Computed values

When Mo thermal ALD on Mo(110) with MoF5 as the precursor and CH3CH(CH3)OH as the co-reactant (doses: 10 Pa for 2 s then 100 Pa for 10 s, with 5 s purges) is calculated with a mean-field microkinetic model on optB88-vdW//rev-vdW-DF2 (worse than guessing on published processes) (remark: this model missed its lab check; no growth of Mo; that may be false, as this functional puts deposition too far uphill), the net areal density of Mo atoms added per cycle at 100 °C is 0.011 atoms/nm².
We ran optB88-vdW//rev-vdW-DF2 on the elementary step Ru(C2H5)(CO)2* + * → Ru(C2H5)(CO)* + CO* on Ru(10-15) (remark: this method puts whole depositions too far uphill) and found that its reaction energy for separately adsorbed reactants and products is -0.11 eV.
We ran DD-r2SCAN on the complex formed by sulfur on a lattice site and a hydrogen interstitial in Si (overall spin moment 0 μB when the defect charge is +1, 1 μB when it is 0) (remark: depends on the cell's size) and found that its (0/+1) level relative to the valence band maximum is 1.04 eV and its (0/+1) level's depth below the conduction band minimum is 0.11 eV.
We ran RPBE on r2SCAN+rVV10 geometries on one V atom on a perfect, vacancy-free 1H-WSe2 ML sheet (freestanding) (remark: the same calculation in r2SCAN+rVV10 missed its lab check; the top is a crossing of two electronic states) and found that its saddle-point energy for passing through, measured from the free-atom limit is 0.05 eV.
We ran optB88-vdW//rev-vdW-DF2 on the decomposition step of surface-bound cyclic C(CH2CH3)CH2CH2CH2CH2 to cyclic C(CH2CH3)CH2CH2CH2CH plus adsorbed H on Ni(111) (remark: not checked against measurements) and found that its reaction energy for separately adsorbed reactants and products is -0.49 eV.
When gaseous SF (name: sulfur monofluoride) is calculated with binary-encounter-Bethe (BEB) theory on Hartree-Fock orbitals with an ωB97M-V threshold (remark: not checked against measurements), the Maxwell-averaged electron ionisation rate coefficient ⟨σv⟩ at Te = 2 eV is 9.4e-17 m³/s, the Maxwell-averaged electron ionisation rate coefficient ⟨σv⟩ at Te = 3 eV is 7.8e-16 m³/s, the Maxwell-averaged electron ionisation rate coefficient ⟨σv⟩ at Te = 5 eV is 5e-15 m³/s and the Maxwell-averaged electron ionisation rate coefficient ⟨σv⟩ at Te = 10 eV is 2.6e-14 m³/s.
When dicobalt hexacarbonyl tert-butylacetylene adsorbed on β-Si3N4(0001) with 6.0 OH and 6.0 NH per nm² (molecularly adsorbed at 0.67 per nm²) is calculated with rev-vdW-DF2//r2SCAN+rVV10 (remark: not checked against measurements; the surface is metastable, as it has a lower form), the adsorption energy E_ads (negative = exothermic) is -0.67 eV.
When W on Al's site paired with interstitial Al in Al5W (space group P6322) (lowest such form found) is calculated with PBEsol + dilute-defect thermodynamics (remark: not checked against measurements), the effective defect formation energy E_f,eff from the local Arrhenius slope of concentration at 300 °C, stoichiometric compound is 5.80 eV, the apparent activation energy of defect formation at 300 °C for a 0.2 at.% Al excess is 7.03 eV and the apparent activation energy of defect formation at 300 °C for a 0.2 at.% W excess is 4.51 eV.
When the polar Pca2₁ phase of ZrO2 with 3.12 cat.% Ce (zero external stress, one Zr31CeO64 SQS supercell, one domain, index 1 for the long axis and 3 for the polar axis, pointing along P relative to fluorite) is calculated with LDA (remark: not checked against measurements), the stiffness coefficient C44 is 86 GPa, the stiffness coefficient C55 is 91 GPa and the stiffness coefficient C66 is 127 GPa.
We ran r2SCAN ΔSCF on r2SCAN+rVV10 geometries on a surface Ru atom (bonded to 6 Al and 4 Ru, and to 2 C and Ru of the adsorbate; 0.3 Å above the adsorbate-free surface's top heavy atom; one of 2 alike) beside intact adsorbed (2,4-dimethylpentadienyl)(ethylcyclopentadienyl)ruthenium on clean RuAl(110) (coverage 1.00 × 10¹⁴ cm⁻²) (remark: its lab check passed, but had no case like this; partly dissociated, with a bond stretched by over 18%; its calibration, in a metal, may not carry over) and found that its Ru 3d5/2 binding energy (referenced to the Fermi level, calibrated to one measured line) is 279.22 eV.
When the polar Pca2₁ phase of HfO2 with 3.12 cat.% Sn (unstressed, one Hf31SnO64 SQS, uniform polarization inversion, polar → tetragonal → reversed polar) is calculated with PBEsol (remark: the same calculation in r2SCAN+rVV10 missed its lab check; real films switch at far lower fields), the Ec (intrinsic, max. path slope, forward) is 17.8 MV/cm and the Ec (intrinsic, max. path slope, backward) is 18.7 MV/cm.
When gaseous GaCl2(dmp)⁻ (doublet, rearranged, anion of: dichloro(3-dimethylaminopropyl)gallium) is calculated with ωB97X-D3(BJ), the charge on the Ga atom from Hirshfeld population analysis (HPA) is 0.12 e, the Hirshfeld atomic charge of each Cl is -0.39 e, the Hirshfeld atomic spin population of gallium is 0.70 and the Hirshfeld Nα − Nβ for each Cl atom is 0.07.
We ran r2SCAN on an O atom (bonded to 1 In, 1 Ga and 1 Zn; 2.88 Å from the defect) at an O vacancy holding two H (charge +2; as one H on metal and a hydroxyl; the missing O was bonded to 1 In and 2 Ga; nearest metals Ga at 1.7 Å, In at 2.2 Å, Ga at 2.5 Å, Zn at 3.0 Å and Ga at 3.5 Å) in amorphous InGaZnO4 with a low mass density of 5.53 g cm⁻³ (remark: not checked against measurements; a learned potential made the glass; without the cell's charged background, about 0.2 eV higher per unit of positive charge; with the core hole its sign may differ) and found that its initial-state oxygen 1s core-electron binding energy minus its mean value in the film without defects is -0.25 eV and its O 1s binding energy shift in the initial-state approximation, relative to the same atom without the defect is 0.05 eV.
We ran ωB97M-V without VV10//ωB97X-D3(BJ) on gaseous CF2ICF2I (name: tetrafluoro-1,2-diiodoethane) and found that its electric dipole moment is 0.00 D.
We ran ωB97M-V//ωB97X-D3(BJ) on the gas-phase dissociation PtCl3⁺ → PtCl2⁺ + Cl (remark: not checked against measurements) and found that its dissociation energy D_0 is 2.29 eV.
When CF3 adsorbed on CO-precovered Rh(111) with 4.0 CO per nm² (1.01 nm² surface supercell) is calculated with RPBE//rev-vdW-DF2 (remark: the same calculation in rev-vdW-DF2 missed its lab check on clean surfaces), the ΔEf (vs. HF(g), CH4(g), H2(g)) is 3.20 eV and the coverage-induced change in adsorption energy from the clean surface (positive if weaker) is 0.21 eV.
We ran HSE06 on a rhenium-for-zirconium substitution in monoclinic ZrO2 (space group P21/c) (overall spin moment 1 μB when the defect charge is +2, 2 μB when it is +1) (remark: such values missed their lab check) and found that its E(q = +2, Req of q = +1) − E(q = +2, Req of q = +2) is 0.96 eV, its HR factor, q = +2, starting at the q = +1 geometry is 20, its effective phonon energy ħΩ in charge state +2, along the +2/+1 configuration coordinate is 42 meV, its E(q = +1, Req of q = +2) − E(q = +1, Req of q = +1) is 1.03 eV, its HR factor, q = +1, starting at the q = +2 geometry is 22 and its effective phonon energy ħΩ in charge state +1, along the +2/+1 configuration coordinate is 41 meV.
When the bcc W(110) / about 10 Å of melt-quenched Ta3SiN2 / bcc W(110) junction (mean of 3 small samples, listed from the bottom up, close-packed rows parallel) is calculated with r2SCAN + Landauer transport (remark: this method missed its lab check on sharp joins of pure metals; a learned potential made the glass), the RA is 4.40 fΩ m².
We ran r2SCAN on a tungsten-for-aluminum substitution in α-Al2O3 (space group R-3c) (in the q = +3 charge state) and found that its W self-force constant along the softest principal axis is 43.3 eV/Å², its on-site IFC of W (intermediate axis) is 49.0 eV/Å² and its on-site force constant of W along the stiffest direction is 49.0 eV/Å².
When alpha-WB (r2SCAN-optimized geometry) is calculated with LAK, the ballistic conductance per unit area across the (001) plane is 0.561 ×10¹⁵ S/m², the ballistic conductance per unit area across the (100) plane is 0.789 ×10¹⁵ S/m², the ballistic conductance per unit area across the (110) plane is 0.761 ×10¹⁵ S/m², the ballistic conductance per unit area across the (101) plane is 0.784 ×10¹⁵ S/m² and the ballistic conductance per unit area across the (111) plane is 0.759 ×10¹⁵ S/m².
When SnCl4 adsorbed on hydroxylated monoclinic HfO2(-111) with 2.3 × 10¹⁴ terminal and 2.3 × 10¹⁴ bridging OH per cm² (molecularly adsorbed at 0.76 per nm²) is calculated with r2SCAN+rVV10 (remark: a bond of the surface opens), the net Bader charge of the adsorbate is -0.16 e and the vacuum energy level shift on adsorption is 0.47 eV.
When the Ir vacancy on fcc Ir(331) (ideal cut) is calculated with PBEsol + transition-state theory with r2SCAN vibrations (remark: the same calculation in r2SCAN missed its lab check on pure metals' adatoms), the log10 of the single-defect diffusivity in the [-110] direction in cm² s⁻¹ at 300 °C is -20.0, the base-10 logarithm of the surface mass-transport coefficient δD in cm³ s⁻¹ in the [-110] direction at 100 °C is -48.5, the base-10 logarithm of the surface mass-transport coefficient δD in cm³ s⁻¹ in the [-110] direction at 300 °C is -34.9 and the base-10 logarithm of the surface mass-transport coefficient δD in cm³ s⁻¹ in the [-110] direction at 400 °C is -31.1.
When an O atom (bonded to 4 In; 3.26 Å from the defect) at an O vacancy (charge 0; the missing O was bonded to 3 In; nearest metals In at 1.7 Å, In at 2.0 Å, In at 2.1 Å, In at 3.7 Å and In at 3.7 Å) in amorphous oxide of In and Ga in the atomic ratio 3:1 is calculated with HSE06 on r2SCAN geometries (remark: such values missed their lab check; a learned potential made the glass; the structure isn't a minimum in HSE06; it may ionize in a larger cell), the nuclear quadrupole coupling constant C_Q of ¹⁷O is 1.97 MHz.
We ran r2SCAN on a Ga atom (with a share of the trapped electrons; neighbours O at 1.91, 1.93 and 1.93 Å; nearest metal Zn at 2.54 Å; 1.61 Å from the defect) at an O vacancy (charge 0; the missing O was bonded to 2 Ga and 2 Zn; nearest metals Zn at 1.6 Å, Ga at 1.6 Å, Zn at 2.2 Å, Ga at 2.3 Å and Ga at 3.2 Å) in amorphous Ga-Zn oxide (Ga:Zn = 5:1) (remark: not checked against measurements; a learned potential made the glass; with the core hole its sign may differ) and found that its initial-state gallium 1s core-electron binding energy minus its mean value in the film without defects is -0.19 eV and its Ga 1s binding energy shift in the initial-state approximation, relative to the same atom without the defect is -0.38 eV.